First-principles data

[PET-OMAD, anharmonic (SCPH), static frequency at 300 K, on a structure that the potential relaxed and DFT didn't] Ti5Be2B8 (space group Amm2), temperature: 300: static frequency of the lowest Γ-point optical phonon at 300 K from SCPH with a machine-learned potential = 253 cm⁻¹
[PET-OMat, anharmonic (SCPH), static frequency at 300 K, on a structure that the potential relaxed and DFT didn't] BiSn4PTe4 (space group Cm), temperature: 300: static frequency of the lowest Γ-point optical phonon at 300 K from SCPH with a machine-learned potential = 33 cm⁻¹
[PET-OMAD, anharmonic (SCPH), static frequency at 300 K, on a structure that the potential relaxed and DFT didn't] Ti4N3 (space group Cmmm), temperature: 300: static frequency of the lowest Γ-point optical phonon at 300 K from SCPH with a machine-learned potential = 234 cm⁻¹
[PET-OMAD, anharmonic (SCPH), static frequency at 300 K, on a structure that the potential relaxed and DFT didn't] CdZn(CN2)2 (space group I2_12_12_1), temperature: 300: static frequency of the lowest Γ-point optical phonon at 300 K from SCPH with a machine-learned potential = 39 cm⁻¹
[PET-OMat, anharmonic (SCPH), static frequency at 300 K, on a structure that the potential relaxed and DFT didn't] Mn2FeO3 (space group I-4m2), temperature: 300: static frequency of the lowest Γ-point optical phonon at 300 K from SCPH with a machine-learned potential = 89 cm⁻¹
[PET-MAD, anharmonic (SCPH), static frequency at 300 K, on a structure that the potential relaxed and DFT didn't] ZrTi2 (space group C2/m), temperature: 300: static frequency of the lowest Γ-point optical phonon at 300 K from SCPH with a machine-learned potential = 65 cm⁻¹